DFT results

Zr5Cu4Zn (P4/mmm); r²SCAN; CIELAB lightness L*: 77; CIELAB a*: 0.00; CIELAB b*: 8; C*ab: 8
C17H12Cl2N2O2Pb (P-1); r2SCAN+rVV10; band gap pressure coefficient: -31.1 meV/GPa; calculated slope of Eg versus the natural logarithm of volume: 0.42 eV; calculated volume deformation potential of the minimum direct band gap: 0.25 eV; K: 13.4 GPa
LaNi3Pt2 (P6/mmm); r²SCAN; average QTAIM atomic volume of La: 19.6 Å3; average QTAIM atomic volume of Ni: 13.3 Å3; average QTAIM atomic volume of Pt: 18.8 Å3
BaO5Sm2Zn (Pnma); r²SCAN; K: 132 GPa